gas-phase reaction InH2(NMe2) → InH(NMe2) + H
functional: a collision-limit estimate on CCSD(T)//PBE0-D3(BJ)
remark: not checked against measurements
log10 k∞ (s⁻¹), upper bound, 200 °C: -16.5
log10 k∞ (s⁻¹), upper bound, 300 °C: -10.7
log10 k∞ (s⁻¹), upper bound, 400 °C: -6.6

bare silicon (001) wafer surface, 2×1 reconstructed, reaction Si2H6(g) → SiH3* + SiH3* (dissociative adsorption; the two halves go to the two atoms of one dimer) at whichever two nearby dimer atoms give the lowest path (bare Si and bare Si), 2.36 nm² simulation cell
functional: r2SCAN+rVV10
remark: this method missed its lab check on barriers; a lower path may exist
Ea from the adsorbed state: 0.67 eV
energy of the transition state above the separated reactants: 0.03 eV
reverse barrier height Eb,rev: 2.60 eV
overall reaction barrier, maximum energy rise from any state to a subsequent state: 0.67 eV

short-circuited Ta(111)/wurtzite AlN(0001)/Ta(111) capacitor, 8 cation planes thick, bcc Ta strained to fit the film, abrupt single-domain model, planes counted from the interface that the polarization points away from
functional: r2SCAN+rVV10
remark: not checked against measurements; an electrode reconstructed
out-of-plane polar shift between the cation and anion sublattices at cation layer 7: 0.59 Å
out-of-plane polar shift between the cation and anion sublattices at cation layer 8: 0.63 Å

gas-phase reaction PH3 + HF → PH2F + H2
functional: CCSD(T)//PBE0-D3(BJ)
remark: not checked against measurements; the barrier from the reactants' complex may be much higher
apparent enthalpy barrier of the single step at 298 K, relative to infinitely separated reactants: 273.6 kJ/mol

a single Cu adatom on one layer of pseudomorphic Nb on Mo(110)
functional: RPBE
remark: not checked against measurements; the added element's arrangement is assumed
Ed (hopping, easiest direction): 0.217 eV

amorphous phase of MgSiO3, reaction Si-O + NH3 → Si-NH2 + H-O of one molecule with one Si-O bond, Si–O scission at a site chosen as representative, 1.61 Å bond, target Si bound to 4 O, leaving-group O shared by 1 Si and 3 Mg at 82°, 99° and 113° to the cleaved bond
functional: r2SCAN+rVV10
remark: this method missed its lab check on reaction energies; a learned potential made the glass; other bonds change too; the search is unsure in glasses with a metal; the attacked bond doesn't fully break
reaction free energy ΔG (T = 25 °C, p = 1 bar for each gas): 1.96 eV
reaction free energy ΔG (T = 400 °C, p = 1 bar for each gas): 2.61 eV
reaction free energy ΔG (T = 900 °C, p = 1 bar for each gas): 3.44 eV

bare W(110), reaction C2H5O* → C2H4 + OH* at a full inhibitor layer of ethanol (bound by EtOH → C2H5O* + ½ H2; 6.7 per nm²), 1.48 nm² cell
functional: transition-state theory on rev-vdW-DF2//r2SCAN+rVV10
remark: r2SCAN+rVV10 missed its lab check on layers' densities and losses; the loss may only thin the layer; with estimated vibrations
log10 of the net turnover frequency in s⁻¹ at 150 °C, neglecting competing reactions: -5.7
log10 of the net turnover frequency in s⁻¹ at 250 °C, neglecting competing reactions: -2.1
log10 of the net turnover frequency in s⁻¹ at 350 °C, neglecting competing reactions: 0.5
log10 of the net turnover frequency in s⁻¹ at 450 °C, neglecting competing reactions: 2.3

quartz (SiO2) [P3221], substitutional Ir impurity at the Si site (Ir_Si), charge 0, spin 3/2, about C1 symmetry, nucleus: O with 1 Si at 1.62 Å and 1 Ir at 1.86 Å, 1.86 Å from the atom with the most spin, mean of 2 alike
functional: HSE06
oxygen-17 hyperfine interaction tensor eigenvalue closest to zero: -5.74 MHz
¹⁷O principal hyperfine coupling constant (middle by magnitude): 6.23 MHz
¹⁷O A-tensor eigenvalue of largest magnitude: -22.1 MHz
core contribution to the ¹⁷O Fermi contact term: 10.4 MHz

normal Ge-Ge bond near the interface between Ge(001) and GeO2, 1.1 Å into the Ge from interface 1, total charge 0, reaction: Ge-Ge + HF → Ge-F + H-Ge
functional: RPBE
remark: one path at one site in one model; not checked against measurements
ΔE_rxn: 1.45 eV

CuZr2S4 [Fd-3m], r²SCAN geometry
functional: PBEsol + Boltzmann transport with a constant mean free path
remark: the same calculation in r2SCAN missed its lab check
ordinary RH (295 K, B → 0): -8.15 ×10⁻¹⁰ m³/C

hydroxyl-covered monoclinic HfO2(-111) with OH densities of 2.3 nm⁻² (terminal) and 2.3 nm⁻² (bridging), surface Hf atom (bonded to 6 O, and to Cl of the adsorbate; 1.7 Å below the adsorbate-free surface's top heavy atom) beside the adsorbed product of the step O-H* + O-HfCl3* → (O)2HfCl2* + HCl (earlier: HfCl4 binds at O-H and loses Cl as HCl), 0.76 nm⁻² coverage
functional: r2SCAN+rVV10
remark: the product may have lower forms
smallest bonded Hf–O distance: 2.01 Å
largest bonded Hf–O distance: 2.23 Å
hafnium–chlorine bond distance to the adsorbate: 3.11 Å

electron-impact ion-pair formation from gas-phase Pd(OAc) giving Pd⁺ + OAc⁻
functional: PBE0-D3(BJ)//ωB97X-D3(BJ)
remark: not checked against measurements
thermodynamic threshold energy at 0 K: 8.06 eV

aqueous half-reaction [Ru(NH3)(H2O)5]⁴⁺ + e⁻ ⇌ [Ru(NH3)(H2O)5]³⁺
functional: ωB97M-V/SMD//B3LYP-D4 with no outer waters and a literature proton hydration energy
remark: this method missed its lab check; the method's mean absolute error on like measurements is 0.49 V
standard reduction potential vs. SHE: 3.20 V

the reaction Ru(chd)(CO)3* + O* → Ru(cyclo[CH2CHCHCHCHCH])(CO)3* + OH* on Ru(0001) precovered with 7.5 O per nm², 1.59 nm² cell, chd: 1,3-cyclohexadiene
functional: harmonic transition-state theory on optB88-vdW//rev-vdW-DF2
remark: the same calculation in rev-vdW-DF2 missed its lab check on clean surfaces' barriers; may be too fast, as any rise to the separated fragments isn't counted
log10 of the forward rate constant in site⁻¹ s⁻¹ at 200 °C and unit coverages: -0.7
log10 of the forward rate constant in site⁻¹ s⁻¹ at 300 °C and unit coverages: 1.9
log10 of the forward rate constant in site⁻¹ s⁻¹ at 400 °C and unit coverages: 3.7

EtOH adsorbed on Ge(100)-(2×1), with one Cl on each dimer atom, molecular adsorption, coverage 0.78 nm⁻²
functional: r2SCAN+rVV10
surface deformation energy: 0.19 eV
energy cost of distorting the adsorbate from its free geometry to its adsorbed geometry: 0.02 eV
interaction energy between the deformed adsorbate and the deformed surface: -0.64 eV
nonlocal correlation contribution to the adsorption energy (dispersion): -0.26 eV

extra N atom at an interstitial site in an amorphous HfO2 stack between TiN(001) electrodes, O-enriched by 5.2 per nm², 1.2 Å from the outermost atomic plane of the electrode at interface 1, 8.6×10¹³ cm⁻²
functional: PBEsol
remark: one site in one model; includes another atom's leaving its site
Bader charge transfer from defect to electrode, in electrons gained by the electrode: -1.22
net atomic charge of N from Bader analysis: -0.87 e

elementary step CCC* + * → C2* + C* on Rh(111)
functional: harmonic transition-state theory on rev-vdW-DF2
remark: this method missed its lab check on barriers; the barrier may be too low, as DFT didn't follow the whole path
log10(kf/s⁻¹) at 200 °C: 0.9
log10(kf/s⁻¹) at 300 °C: 3.0
log10(kf/s⁻¹) at 400 °C: 4.5
log10 kb (s⁻¹ per site, unit coverages) at 300 °C: 0.9

Ru(EtCp)2 adsorbed on TiN(111), with a full layer of O in the places of the next N, molecular adsorption, coverage 0.68 nm⁻²
functional: r2SCAN+rVV10
remark: not checked against measurements; an idealized termination; a bond of the surface opens
ΔE_ads (negative means binding): -1.20 eV

vacuum-separated Hf0.5Zr0.5O2 (110) slab containing 8 cation planes and constructed from the non-centrosymmetric orthorhombic structure (space group Pca2_1), (2×1) surface cell, no adsorbates, polar axis along [001], Hf and Zr on alternating planes
functional: LDA on r2SCAN+rVV10 geometries
remark: not checked against measurements
γ_surf (mean of both faces): 1.8 J m-2
energy difference E − Em (m: bulk monoclinic P21/c phase): 556.1 meV per cation
parent bulk phase energy with the monoclinic (P21/c) bulk set to zero: 43.9 meV per cation
magnitude of the vacuum-level step across the film: 0.01 eV

GaAs (F-43m) with Si on 3.7% of the As sites (8.1×10²⁰ cm⁻³), periodic array of neutral dopants, at the undoped r2SCAN lattice, no spin-orbit coupling
functional: HSE06 on r2SCAN geometries
remark: not checked against measurements
EV − EF (undoped host with the same number of holes in jellium): 0.264 eV

a single Ir adatom at a B step (with a triangular microfacet), with Al in every second site of its edge, of Ir(111)
functional: transition-state theory on RPBE with r2SCAN+rVV10's prefactor
remark: the same calculation in r2SCAN+rVV10 missed its lab check on barriers; the adatom is metastable, as it's lower once it enters or rearranges the surface; the added element's arrangement is assumed; the prefactor is assumed, and may be tenfold off
exchange rate per path for step descent at 25 °C: 9.9e+08 s⁻¹
exchange rate per path for step descent at 100 °C: 4.7e+09 s⁻¹
exchange rate per path for step descent at 250 °C: 2.7e+10 s⁻¹
exchange rate per path for step descent at 400 °C: 7.2e+10 s⁻¹

a-InGaZnO4 at a low density of 5.24 g/cm³, O atom (neighbours Zn at 1.88 Å (which has 3 O), Zn at 1.89 Å (4 O), Zn at 2.08 Å (4 O), In at 2.17 Å (5 O)), pristine structure from quench run 1
functional: r2SCAN
remark: not checked against measurements; a learned potential made the glass
O 1s BE shift (initial state only) vs. mean O BE of the defect-free film: 0.38 eV

2H-WSe2 (P63/mmc) with N on 2.08% of the Se sites (6.7×10²⁰ cm⁻³), bulk layered crystal, periodic array of neutral dopants, at the undoped r2SCAN+rVV10 lattice, no spin-orbit coupling
functional: r2SCAN on r2SCAN+rVV10 geometries
remark: not checked against measurements; its carriers are neither clearly free nor bound
energy shift of the lowest minority-spin split CBM level relative to the undoped host: 0.025 eV
spectral weight of the lowest minority-spin CBM-derived level: 60 %
energy of the second-lowest minority-spin CBM-derived level relative to the undoped CBM: 0.110 eV
share of the conduction-band-edge spectral weight in its second-lowest split component (minority spin): 21 %
shift on doping of the third-lowest level into which the conduction band edge splits (minority spin): 0.271 eV
spectral weight of the third-lowest level into which the conduction band edge splits (minority spin): 12 %

H_O (one H on an O site) in amorphous In-Ga-Zn oxide with In:Ga:Zn = 1:1:4, H attached to Zn (1.62 Å) and a second Zn (1.69 Å), 2.72 Å from the closest O, charge state q = -1
functional: r2SCAN
remark: a learned potential made the glass; this method's wavenumbers just missed their lab check
ω_max of H (harmonic): 1772 cm^-1
Bader atomic charge of H: -0.46 e

c-BN, substitutional Cl impurity at the N site (Cl_N), 1×10²⁰ cm⁻³ of defects in the +2 charge state, neglecting phonon-carrier scattering
functional: r2SCAN + T-matrix and Boltzmann transport
remark: this method missed its lab check on dopants that give free carriers
mode-averaged phonon scattering rate at 3 THz due solely to defect-induced mass disorder: 0.069 ns⁻¹
mode-averaged phonon scattering rate at 4 THz due solely to defect-induced mass disorder: 0.24 ns⁻¹
mode-averaged phonon scattering rate at 6 THz due solely to defect-induced mass disorder: 1.5 ns⁻¹
mode-averaged phonon scattering rate at 8 THz due solely to defect-induced mass disorder: 7.0 ns⁻¹
mode-averaged phonon scattering rate at 12 THz due solely to defect-induced mass disorder: 99 ns⁻¹
mode-averaged phonon scattering rate at 16 THz due solely to defect-induced mass disorder: 82 ns⁻¹

the gas-phase dissociation TiCl3(NHtBu)⁺ → TiCl3 + NHtBu⁺ (rearranged)
functional: ωB97M-V//ωB97X-D3(BJ)
remark: not checked against measurements; the ion is at best metastable
0 K dissociation energy: -0.86 eV

gas-phase dissociative ionization e⁻ + AlCl(NMe3) → AlCl + NMe3⁺ + 2 e⁻
functional: r2SCAN-D4//ωB97X-D3(BJ)
remark: not checked against measurements
thermodynamic threshold energy at 0 K: 8.13 eV

bare Cu(111) surface, reaction MeSH → CH3S* + H* (by C-H scission; MeSH = methanethiol), A = 0.88 nm², P = 10 Pa
functional: transition-state theory on optB88-vdW//r2SCAN+rVV10
remark: r2SCAN+rVV10 missed its lab check on sticking probabilities; with estimated vibrations
log10 of the rate constant from the adsorbed state in s⁻¹ at 250 °C: -1.2

clean Si-Co-Si trilayer-terminated CoSi2(111), C atom (in C4H10Ga; bonded to 2 H, C and Ga; one of 2 alike) of reacted GaEt3 (split into C4H10Ga (on Co and Si) and C2H5 (on Si)), 0.91 nm⁻² coverage
functional: PBEsol ΔSCF on r2SCAN+rVV10 geometries
remark: its lab check passed, but had no case like this; other products may be lower
Fermi-referenced C 1s XPS binding energy calibrated to a single measured peak: 283.10 eV

gaseous YBr2(NH2), name: amidodibromoyttrium
functional: ωB97M-V//ωB97X-D3(BJ)
energy of the relaxed cation relative to the cation at the neutral geometry: -0.81 eV
E(anion//anion) − E(anion//neutral): -0.11 eV

Cu2O(100) with bridging OH at an areal density of 5.6/nm², standing in for copper's native oxide, reaction O-H* + SiMe2(NMe2)2 → O-SiMe2(NMe2)* + HNMe2 (SiMe2(NMe2)2 = bis(dimethylamino)dimethylsilane), A = 1.43 nm², P = 10 Pa
functional: transition-state theory on HSE06-D3(BJ)//r2SCAN+rVV10
remark: not checked against measurements
Ea,des of the gaseous product at 250 °C (Arrhenius): 0.38 eV
decadic logarithm of the rate constant for release of the gaseous product from the surface in s⁻¹ at 250 °C: 12.1

the reaction Mo(NH2)Br2* → MoBr2* + NH2* on Mo/N-terminated β-Mo2N(001)
functional: harmonic transition-state theory on optB88-vdW//rev-vdW-DF2
remark: the same calculation in rev-vdW-DF2 missed its lab check on barriers
log10(kf/s⁻¹) at 200 °C: 7.2
log10(kf/s⁻¹) at 300 °C: 8.2
log10(kf/s⁻¹) at 400 °C: 9.0
log10 kb (s⁻¹ per site, unit coverages) at 300 °C: 8.5